α-cristobalite SiO2(101) with 4.9 single silanols per nm², reaction O-SiHCl2* + NH3 → O-SiCl2(NH2)* + H2 (co-reactant's ligand exchange; following O-H* + SiHCl3 → O-SiHCl2* + HCl; the grafted Si is bonded to one O of the surface), 1.63 nm² cell | transition-state theory on r²SCAN+rVV10 (remark: this method missed its lab check on barriers) | common logarithm of the reaction rate in s⁻¹ per open site under 1 Torr of reactant gas at 100 °C: -7.8 | common logarithm of the reaction rate in s⁻¹ per open site under 1 Torr of reactant gas at 200 °C: -6.0 | common logarithm of the reaction rate in s⁻¹ per open site under 1 Torr of reactant gas at 300 °C: -4.8 | common logarithm of the reaction rate in s⁻¹ per open site under 1 Torr of reactant gas at 400 °C: -3.9 | common logarithm of the rate coefficient in s⁻¹ for reaction from the adsorbed state at T = 100 °C: -5.2 | common logarithm of the rate coefficient in s⁻¹ for reaction from the adsorbed state at T = 200 °C: -1.6